Computed values

Formula  Space group  Case  Method  Remark  Result
K4CdP2  R-3m  +3% uniaxial strain along [0001], other dimensions held  MACE-MPA-0 (machine-learned potential)  -  energy difference ΔE with respect to the unstrained lattice 4.031 meV per atom; uniaxial stress (tension positive) 1.143 GPa
trigonal S8 Se2 Sn4 Zr1  P3m1  -  PET-MAD-S 1.6 (machine-learned potential)  doubtful: it includes the strain energy of another functional's geometry  formation energy from the elements -0.75 eV atom⁻¹
trigonal ordered Ga0.5Al0.5N  P3m1  fixed InAlN2 cell  GW (G₀W₀@PBE)  -  computed smallest valence-to-conduction band gap at the same k-point 2.256 eV
cubic Ba1 Ga1 Li3 Te4  P-43m  -  PET-OMAD-S (machine-learned potential)  without LO-TO splitting  top zone-centre optical mode 346 cm^-1
trigonal Cd1 Hg1 S4 Zn2  P3m1  at 6 GPa  HSE06@PBE  -  computed E_g 1.78 eV
alpha-BeCl2  Ibam  +3.6% biaxial strain in the (001) plane, other dimensions held  PET-OMat-S+D3(BJ) (machine-learned potential)  -  energy difference ΔE with respect to the unstrained lattice 2.967 meV per atom; average in-plane stress (σ_xx + σ_yy)/2 (tensile > 0) 0.529 GPa
rhombohedral C5 Nb1 Ta3 Ti1  R3m  -2% [0001] uniaxial strain  PBEsol  -  DOS near E_F (about ±0.2 eV) 0.286 states/eV per atom; energy difference ΔE with respect to the unstrained lattice 6.369 meV per atom; uniaxial stress (tension positive) -9.355 GPa
L12 LaPb3  Pm-3m  (001) biaxial strain, ε = +1%  r2SCAN+SOC  -  DOS near E_F (about ±0.2 eV) 0.666 states/eV per atom; average in-plane stress (σ_xx + σ_yy)/2 (tensile > 0) 0.499 GPa
orthorhombic O6 Pb2 Ru1 Ti1  Pmm2  fixed Ba2TiRuO6 cell  PBEsol  doubtful  total magnetic moment per atom 0.07 Bohr magnetons per atom
cubic Si1 Ti1 V1  F-43m  -  PBEsol  without LO-TO splitting  top zone-centre optical mode 324 cm^-1
monoclinic Al1 Mo3 W2  Pm  (100) biaxial strain, ε = +1%  PET-MAD-S 1.6 (machine-learned potential)  -  mean atomic volume 15.9 A^3/atom
monoclinic ordered GeS0.25Se0.75  Pm  (001) biaxial strain, ε = -2%  rev-vdW-DF2  -  distance from Ge to its farthest first-shell neighbor 2.611 Å; strain perpendicular to the (001) plane 0.626 %
orthorhombic O3 Pb1 Ru1 Se1  Amm2  -  PBEsol  -  length of lattice vector a 3.371 Å; b-axis length 6.487 Å; c lattice constant 8.557 Å; volumetric mass density 7.724 g/cm3; ⟨d_NN⟩ 2.075 Å
Ta2ReMoP4  P3m1  -  PBEsol  -  mean atomic volume 14.7 A^3/atom
orthorhombic S2 Zr1  Pca2_1  -1.5% [100] uniaxial strain  r2SCAN  -  mean atomic volume 20.1 A^3/atom
tetragonal Ba1 O6 Pb1 Sn2  I4mm  -  PBEsol  -  minimum optical phonon frequency ω_min at the Γ point (imaginary modes negative) -81.03 cm^-1
tetragonal Mo1 Pd3 Si3 W2  I4mm  -  MS2  -  DOS near E_F (about ±0.2 eV) 0.833 states/eV per atom
rhombohedral O3 Si1 Zn1  R32  under uniaxial strain of +3.6% in the [0001] direction, other dimensions fixed  PBE  -  computed smallest valence-to-conduction band gap at the same k-point 2.960 eV
stannite-type CuZn2GaS4  -  under uniaxial strain of +2% in the [001] direction, other dimensions fixed  r2SCAN  -  effective mass of electrons 0.18 m_e
orthorhombic Hg1 I1 P1 Zn1  Pmm2  +2% (001) biaxial strain, out-of-plane dimension fixed  HSE06@PBE  -  computed E_g 2.00 eV
thortveitite-type Mn2P2O7  -  (100) biaxial strain, ε = -0.5%  SevenNet-0 (machine-learned potential)  -  energy difference ΔE with respect to the unstrained lattice 0.325 meV per atom; average in-plane stress (σ_xx + σ_yy)/2 (tensile > 0) -0.871 GPa
trigonal ordered VS0.5Se1.5  P3m1  (0001) biaxial strain, ε = +1%  optB86b-vdW  -  total magnetic moment per atom 0.27 Bohr magnetons per atom
monoclinic ordered Sn0.1875Si0.3125Ge0.5  Cm  Cm ordered phase, 29% dissimilar pairs  PBE  -  relative energy taking the Cm atomic ordering with 50% unlike-species pairs as zero 7.530 meV per atom
tetragonal Cr2 Tl1  I4/mmm  under uniaxial strain of +1.5% in the [001] direction, other dimensions fixed  PBEsol  without LO-TO splitting  top zone-centre optical mode 331 cm^-1